{"formula": "C1 N1", "sg": "Pnnm, #58", "case": "(010) facet, d_slab = 15.8 Å", "xc": "DFT-PBEsol", "remark": "doubtful", "electron work function [eV]": 4.17}
{"formula": "Sr2InRh3Sn4", "sg": "P-4m2", "xc": "DFT-r2SCAN", "unit-cell edge length a [Å]": 4.561, "c [Å]": 11.28}